Simulation summary

the reaction Ru(CH3)Cp(CO)2* → Ru(cyclo[CCHCHCHCH])(CH3)(CO)2* + H* on Ru(0001) precovered with 1.9 (Cp) per nm² (1.59 nm² cell) was studied in RPBE//rev-vdW-DF2, where its transition-state level on the energy profile, with the gas-phase reactant as zero equals 0.67 eV.
the reaction Mo((CH3)3CN)2Cl2* → Mo((CH3)3CN)Cl2* + (CH3)3CN* on Mo(110) precovered with 5.7 CH3 per nm² (1.75 nm² of surface per periodic cell) was studied in r2SCAN+rVV10//rev-vdW-DF2 (remark: the same calculation in rev-vdW-DF2 missed its lab check on clean surfaces' barriers; the barrier may be too high, as the path starts above the reactants' lowest state), where its transition-state level on the energy profile, with the gas-phase reactant as zero equals -2.05 eV and its transition-state destabilization relative to the clean surface, both energies referenced to the gas (positive = less stable) equals 3.61 eV.